Relaxed structures from a DFT study of these cases:
- bulk polar (Pca21) Hf0.5Zr0.5O2; ordered alloy, stress-free
- bulk CsCl-type RuAl; stress-free
- a shorted capacitor of polar (Pca21) Hf0.5Zr0.5O2 (001) between RuAl(110) electrodes; 8 cation planes thick, ordered alloy, CsCl-type RuAl strained to fit the film, abrupt single-domain model

They can include metastable forms, forms that only their symmetry keeps from distorting, and reference structures, such as a clean host or a free molecule. Many lattices were held, and may come from another functional. Learned potentials proposed many of the starting structures, and made any amorphous part.

A periodic stack of film and electrode (30 Al, 3 H, 24 Hf, 99 O, 30 Ru and 24 Zr atoms), relaxed in r2SCAN+rVV10 with its third lattice vector free:
210
Lattice="5.2453 0 0 0.0046 15.1053 0 -1.2244 1.0602 31.2753" pbc="T T T"
Zr 2.503 7.679 0.004
Zr 2.46 12.614 0.009
Hf 5.011 15.016 0.117
O 0.769 1.595 0.696
O 3.508 6.034 0.694
O 0.817 6.647 0.669
O 3.398 10.977 0.652
O 0.743 11.639 0.716
O 3.367 0.956 0.757
O 1.44 4.03 1.144
O 4.081 3.558 1.166
O 4.059 8.643 1.219
O 1.373 14.04 1.163
O 1.399 9.021 1.269
O 4.013 13.589 1.279
Hf 0.199 2.604 2.463
Zr 2.851 4.979 2.455
Hf 0.205 7.635 2.494
Zr 2.817 9.984 2.527
Hf 0.184 12.657 2.525
Zr 2.787 15.026 2.528
O 4.579 0.904 3.194
O 1.935 1.623 3.203
O 4.599 5.949 3.214
O 1.964 6.668 3.178
O 4.581 10.976 3.23
O 1.961 11.702 3.187
O 3.885 3.582 3.718
O 1.247 3.982 3.714
O 1.229 14.04 3.745
O 3.89 8.607 3.758
O 1.242 9.005 3.776
O 3.876 13.654 3.778
Zr 2.48 2.61 5.017
Hf -0.134 4.932 5.01
Zr 2.48 7.622 5.043
Hf -0.142 9.959 5.048
Zr 2.484 12.661 5.049
Hf -0.147 15.016 5.031
O 3.334 0.878 5.691
O 0.71 1.61 5.722
O 3.347 5.906 5.694
O 0.715 6.636 5.731
O 3.339 10.94 5.714
O 0.708 11.671 5.732
O 4.056 3.565 6.268
O 1.41 3.975 6.267
O 4.051 8.595 6.301
O 1.407 9.004 6.303
O 4.054 13.638 6.296
O 1.408 14.04 6.281
Hf 0.194 2.61 7.544
Zr 2.818 4.953 7.552
Hf 0.202 7.64 7.567
Zr 2.819 9.977 7.577
Hf 0.194 12.676 7.561
Zr 2.817 15.022 7.559
O 4.587 0.901 8.24
O 1.959 1.641 8.212
O 4.592 5.934 8.241
O 1.968 6.678 8.226
O 1.962 11.704 8.23
O 4.586 10.974 8.27
O 3.89 3.574 8.801
O 1.244 3.983 8.801
O 3.896 8.606 8.834
O 1.251 9.016 8.838
O 3.891 13.643 8.819
O 1.247 14.047 8.813
Zr 2.479 2.601 10.076
Hf -0.144 4.942 10.074
Zr 2.477 7.636 10.109
Hf -0.146 9.963 10.103
Zr 2.487 12.661 10.09
Hf -0.145 15.007 10.078
O 3.324 0.865 10.734
O 0.698 1.615 10.749
O 3.327 5.9 10.727
O 0.697 6.659 10.764
O 3.346 10.947 10.789
O 0.712 11.675 10.778
O 4.042 3.567 11.33
O 1.401 3.977 11.325
O 1.408 14.037 11.336
O 4.048 8.598 11.37
O 1.403 9.019 11.379
O 4.051 13.636 11.35
Hf 0.188 2.613 12.582
Zr 2.812 4.964 12.605
Hf 0.21 7.644 12.631
Hf 0.192 12.659 12.599
Zr 2.811 15.016 12.606
Zr 2.837 9.968 12.657
O 1.957 1.648 13.231
O 4.614 5.909 13.247
O 1.988 6.704 13.236
O 4.591 0.886 13.262
O 4.611 10.959 13.34
O 1.96 11.702 13.294
O 1.239 3.986 13.843
O 3.897 3.563 13.86
O 3.918 8.581 13.904
O 1.272 9.021 13.935
O 3.887 13.625 13.883
O 1.235 14.033 13.859
Zr 2.466 2.623 15.087
Hf -0.171 4.956 15.121
Zr 2.475 12.653 15.132
Hf -0.177 14.998 15.107
Zr 2.462 7.626 15.188
Hf -0.159 9.907 15.192
O 3.279 0.861 15.71
O 3.289 5.859 15.69
O 0.667 6.683 15.747
O 0.686 1.608 15.786
O 3.34 10.913 15.76
O 0.759 11.6 15.962
O 3.984 3.543 16.428
O 1.36 3.983 16.351
O 3.962 8.55 16.446
O 4.008 13.668 16.447
O 1.335 14.034 16.358
O 1.341 9.011 16.545
Hf 0.238 2.614 17.579
Zr 2.74 15.072 17.614
Zr 2.805 4.9 17.669
Hf 0.225 7.598 17.723
Zr 2.851 10.004 17.72
Hf 0.205 12.688 17.652
O -0.7 5.902 18.171
O 1.941 6.574 18.247
O 4.189 1.243 18.304
O 3.805 11.657 18.252
O 1.586 1.38 18.359
O 4.486 9.073 18.78
O 1.24 11.221 18.769
O 1.297 3.918 18.889
O 1.406 13.86 18.87
H 3.921 13.969 18.921
H 4.031 3.543 18.968
H 2.112 8.507 18.994
Al 4.063 1.337 20.17
Al 1.997 6.504 20.193
Ru 3.073 11.432 20.221
Ru 3.03 3.822 20.292
Ru -0.61 6.364 20.268
Ru 1.251 8.918 20.316
Ru -0.379 13.938 20.3
Al 0.33 4.033 20.412
Al 3.822 8.95 20.449
Al 0.42 11.433 20.44
Ru 1.437 1.367 20.478
Al 2.284 13.857 20.456
Ru -0.375 2.568 22.273
Ru 1.302 5.193 22.322
Ru 3.001 7.613 22.333
Ru 3.109 15.235 22.302
Al 2.238 2.696 22.436
Al 3.896 5.111 22.368
Al 0.365 7.662 22.362
Ru -0.459 10.18 22.387
Al 2.172 10.155 22.38
Ru 1.347 12.653 22.396
Al 3.968 12.691 22.382
Al 0.473 15.139 22.414
Ru 1.348 1.354 24.421
Al 3.965 1.363 24.393
Al 0.453 3.875 24.377
Ru 3.082 3.893 24.433
Ru -0.442 6.37 24.437
Al 2.186 6.42 24.445
Ru 1.278 8.911 24.428
Al 3.896 8.856 24.45
Ru 3.07 11.418 24.44
Al 2.236 13.954 24.43
Al 0.44 11.425 24.499
Ru -0.4 13.943 24.457
Ru -0.407 2.626 26.44
Al 2.168 10.15 26.437
Al 2.208 2.617 26.494
Ru 1.329 5.139 26.501
Al 3.928 5.109 26.476
Al 0.408 7.652 26.499
Ru 1.352 12.707 26.549
Al 3.97 12.672 26.513
Al 0.512 15.249 26.477
Ru 3.126 15.205 26.494
Ru 3.008 7.632 26.575
Ru -0.482 10.132 26.563
Al 3.881 1.515 28.363
Al 0.518 3.759 28.371
Ru -0.562 6.342 28.548
Ru 2.898 11.452 28.545
Ru 1.337 1.29 28.617
Ru 3.098 3.964 28.62
Al 2.02 6.447 28.628
Al 3.982 8.747 28.582
Ru 1.288 8.998 28.567
Al 0.251 11.444 28.593
Ru -0.161 13.901 28.551
Al 2.475 13.973 28.561
O -0.41 15.817 29.702
O -0.312 4.519 29.861
O 2.961 9.611 29.862
O 2.209 5.265 30.071
O 0.314 10.295 30.064
O 2.34 15.068 30.095
Zr 1.296 3.688 31.22
Hf 3.934 6.019 31.19
Hf 3.912 11.018 31.257

A periodic stack of film and electrode (30 Al, 3 H, 24 Hf, 99 O, 30 Ru and 24 Zr atoms), relaxed in r2SCAN+rVV10 with its third lattice vector free:
210
Lattice="5.2453 0 0 0.0046 15.1053 0 0.7003 2.1678 31.0948" pbc="T T T"
Zr 2.438 2.661 0.023
Hf 5.105 4.853 0.019
Hf 5.049 10.011 0.019
O 3.399 11.031 0.636
O 3.354 0.932 0.702
O 3.445 5.952 0.728
O 0.808 6.571 0.731
O 0.82 11.644 0.726
O 0.742 1.568 0.814
O 1.409 9.029 1.086
O 4.033 13.648 1.1
O 4.033 8.616 1.243
O 1.39 14.102 1.172
O 4.018 3.542 1.274
O 1.39 3.996 1.267
Hf 0.172 12.716 2.449
Zr 2.814 4.978 2.541
Hf 0.194 7.611 2.46
Zr 2.776 10.035 2.478
Zr 2.781 15.084 2.478
Hf 0.181 2.613 2.553
O 4.542 0.948 3.243
O 1.953 6.69 3.201
O 4.548 11.018 3.16
O 1.918 11.73 3.177
O 1.934 1.653 3.255
O 4.573 5.98 3.257
O 3.843 8.664 3.741
O 1.204 9.034 3.685
O 3.853 13.682 3.695
O 1.203 14.075 3.718
O 3.871 3.618 3.801
O 1.231 4.012 3.796
Zr 2.475 7.667 5.027
Hf 5.078 10.003 4.988
Zr 2.461 12.7 5.005
Hf 5.087 15.041 5.019
Zr 2.464 2.636 5.078
Hf 5.089 4.969 5.07
O 3.329 0.918 5.727
O 3.326 5.953 5.736
O 0.703 6.673 5.742
O 3.323 10.977 5.67
O 0.687 11.709 5.691
O 0.694 1.634 5.766
O 4.034 3.606 6.333
O 1.39 4.008 6.333
O 4.043 8.639 6.276
O 1.392 9.045 6.254
O 4.037 13.67 6.256
O 1.397 14.075 6.254
Zr 2.803 10.017 7.54
Hf 0.176 12.702 7.522
Hf 0.181 2.648 7.589
Zr 2.805 4.994 7.597
Hf 0.178 7.679 7.552
Zr 2.791 15.057 7.552
O 1.94 6.711 8.239
O 4.572 10.997 8.218
O 1.952 11.75 8.171
O 4.561 0.949 8.26
O 1.932 1.667 8.281
O 4.576 5.974 8.277
O 3.87 8.636 8.811
O 1.228 9.053 8.806
O 3.871 13.684 8.787
O 1.222 14.082 8.77
O 3.875 3.613 8.865
O 1.229 4.018 8.873
Zr 2.469 12.683 10.048
Zr 2.457 2.66 10.133
Hf 5.074 4.981 10.125
Zr 2.45 7.675 10.099
Hf 5.065 9.997 10.07
Hf 5.104 15.047 10.053
O 3.343 0.937 10.749
O 3.29 10.947 10.694
O 0.653 11.742 10.672
O 3.299 5.935 10.775
O 0.673 6.697 10.773
O 0.709 1.627 10.863
O 1.364 9.058 11.349
O 4.043 13.697 11.308
O 1.404 14.079 11.267
O 4.032 3.605 11.416
O 1.38 4.026 11.42
O 4.005 8.622 11.353
Hf 5.417 12.675 12.528
Zr 2.772 15.085 12.543
Hf 5.416 7.696 12.618
Zr 2.808 10.008 12.627
Hf 5.453 2.666 12.669
Zr 2.816 5.014 12.669
O 1.991 11.807 13.071
O 1.956 6.751 13.239
O 4.604 10.942 13.163
O 1.98 1.708 13.331
O 4.61 5.942 13.303
O 4.525 0.994 13.392
O 1.216 14.112 13.742
O 3.85 13.702 13.816
O 3.902 8.604 13.902
O 1.218 9.072 13.899
O 3.925 3.599 13.976
O 1.27 4.039 14.003
Zr 2.427 12.659 15.007
Hf 5.069 14.951 15.049
Zr 2.417 7.707 15.148
Zr 2.481 2.729 15.218
Hf 5.015 5.016 15.22
Hf 5.027 10.006 15.169
O 3.133 10.828 15.441
O 0.534 11.845 15.428
O 3.244 5.945 15.714
O 1 1.418 15.785
O 0.673 6.691 15.809
O 1.332 14.021 16.182
O 3.753 1.178 16.256
O 3.927 13.712 16.361
O 3.866 8.57 16.472
O 1.284 9.075 16.45
O 3.899 3.705 16.591
O 1.217 3.925 16.565
Hf 5.251 2.351 17.362
Hf 5.42 12.675 17.44
Zr 2.77 10.178 17.528
Hf 5.34 7.719 17.608
O 4.755 10.727 17.581
Zr 2.564 15.032 17.553
O 2.11 12.078 17.678
Zr 2.626 5.072 17.796
O 1.855 1.799 18.28
O 4.615 5.82 18.255
O 1.908 6.971 18.295
O 0.595 14.53 18.443
Ru 5.589 9.595 19.743
Ru 3.948 14.636 19.747
Al 2.963 1.932 19.818
Ru 2.13 11.951 19.837
Ru 5.526 2.219 19.933
Al 4.89 4.624 19.857
Ru 3.837 7.016 19.907
Al 1.286 7.141 20.101
Al 1.358 14.435 20.103
Ru 2.254 4.462 20.18
Al 2.984 9.54 20.241
Al 4.722 12.075 20.206
Ru 3.834 3.298 21.95
Al 3.034 13.377 21.946
Ru 2.126 15.885 21.946
Ru 5.622 5.796 21.988
Al 4.742 8.307 21.995
Al 1.203 10.793 21.986
Al 4.74 15.884 21.974
Al 1.172 3.267 22.149
Al 3.021 5.871 22.138
Ru 2.116 8.294 22.096
Ru 3.835 10.851 22.132
Ru 5.66 13.348 22.088
Ru 2.127 12.1 24.035
Ru 3.866 14.621 24.026
Al 2.975 2.04 24.1
Ru 5.588 2.007 24.089
Ru 2.12 4.549 24.147
Al 4.733 4.526 24.142
Al 1.228 7.012 24.15
Ru 3.882 7.039 24.146
Ru 5.608 9.568 24.052
Al 4.756 12.126 24.128
Al 1.26 14.647 24.095
Al 2.985 9.543 24.152
Al 1.257 10.825 26.043
Al 1.203 3.254 26.129
Al 4.818 8.34 26.092
Al 2.986 13.36 26.081
Al 4.696 15.851 26.057
Ru 2.135 8.28 26.196
Ru 3.883 10.865 26.153
Ru 5.609 13.365 26.167
Ru 2.085 15.848 26.205
Ru 3.846 3.27 26.275
Al 3.037 5.783 26.271
Ru 5.649 5.772 26.341
Al 2.977 9.65 28.018
Ru 2.023 12.145 28.138
Ru 5.682 9.74 28.216
Al 4.588 12.054 28.233
Ru 3.937 14.536 28.211
Ru 5.577 16.934 28.197
Al 2.982 17.003 28.181
Al 4.505 4.713 28.331
Al 1.605 6.871 28.274
Ru 4.069 7.484 28.307
Al 1.341 14.583 28.309
Ru 1.926 4.1 28.452
H 3.013 13.277 29.116
O 5.858 8.007 29.312
O 5.648 13.235 29.317
O 5.351 3.498 29.425
O 2.035 10.393 29.433
H 3.205 8.296 29.487
O 4.017 16.271 29.545
H 2.685 3.223 29.645
O 1.754 5.805 29.818
O 4.347 5.885 29.783
O 4.569 10.952 29.813
O 1.445 15.743 29.815
Hf 5.759 2.167 31.016
Zr 3.129 14.922 31.042
Zr 3.248 9.789 31.088
